compound & space group & case & theory & result \\
\hline
As4 Hf3 & I$\bar{4}$3d, #220 & - & PET-OMat-S (machine-learned potential) & lowest optical phonon at the zone centre (negative if imaginary) 53.39 cm⁻¹ \\
In2 O5 Pb2 & Ima2, #46 & - & r2SCAN meta-GGA & mean electron mass 0.44 m_e \\
Lu2CuS4 & I4/mmm & - & DFT (PBEsol) & density 6.843 g/cm³; mean distance to the nearest neighbour 2.396 Å; lattice constant a 4.301 Å; lattice constant c 14.21 Å; mean distance from the Lu site to its 9 nearest neighbours 2.951 Å \\
hcp silver & - & - & r2SCAN meta-GGA & density of states within about 0.2 eV of the Fermi level 0.271 states/eV per atom; mean Fermi velocity 13.59 10⁵ m/s \\
Ag2 O2 Pd1 & Immm, #71 & at 8 GPa & WC & lowest optical phonon at the zone centre (negative if imaginary) 38.21 cm⁻¹ \\
IrCu & P-6m2 & -2.25% uniaxial strain along [1-100], other dimensions held & PET-MAD-S 1.6 (machine-learned potential) & energy relative to the unstrained cell 9.336 meV/atom; uniaxial stress, positive in tension -10.56 GPa \\
Al1 As2 Ga1 & P3m1, #156 & - & DFT (PBEsol) & volume 23 Å³/atom \\
Cd1 O8 W2 Zn1 & P2, #3 & +1.6% biaxial strain in the (100) plane, other dimensions held & DFT (PBEsol) & calculated smallest direct gap 2.926 eV \\
WMoSe4 & - & sheet & PBE+U & mean in-plane Young's modulus of the sheet 106.0 N/m \\
Ir1 Li8 O6 & P6$_{3}$cm, #185 & - & MACE-MPA-0 (machine-learned potential) & bulk modulus 65 GPa \\
Hg3S2Se & P3m1 & - & DFT (PBEsol) & bulk modulus 57 GPa \\
C3 Ge1 Mo3 Sn1 & P3m1, #156 & - & PET-OMat-S (machine-learned potential) & shear modulus (Hill average) 27.86 GPa; Young's modulus (Hill average) 77.41 GPa; elastic constant C11 200.3 GPa; elastic constant C12 141.7 GPa; elastic constant C13 50.79 GPa; elastic constant C33 183.3 GPa \\
Ni2RhAl3 & P4/mmm & - & DFT (PBEsol) & energy of formation -0.8 eV/atom \\
F7 Na3 V1 & P4/mbm, #127 & - & PBE+U & volume 14 Å³/atom \\
Nb1 O5 Ta1 & Pmm2, #25 & +2% biaxial strain in the (100) plane, other dimensions held & DFT (PBE) & calculated smallest direct gap 2.480 eV \\
Cs2 Se3 Si1 & C2/m, #12 & +1.8% shear strain between [001] and [010] & HSE06 hybrid DFT & calculated band gap 3.1 eV \\